Formula, Space group, Functional, ΔH_f [eV/atom]
TiHfB2, P21/m, DFT-PBE, -0.74